When the B-vacancy pair (BSi–VSi) in c-Si (Cs geometry, charge q = 0) is calculated with HSE06 at r2SCAN's lattice, the mean distance from B to 3 Si neighbours (for the defect's B, 64-site cell, one k-point) is 2.041 Å.